Simulation summary

Compound  Symmetry  Method  Result
MgCaO2  R-3m  SevenNet-0 (machine-learned potential)  cell volume per atom 11.9 Å3/atom
Na2KVF6  Fm-3m, No. 225  DFT (r2SCAN)  net spin moment 0.20 μB/atom